Calculated properties

Zn₃HgSe₄ [Pm]; Stillinger-Weber (force field); lowest q = 0 optical phonon frequency ν_opt (minus sign if imaginary) 57.87 cm-1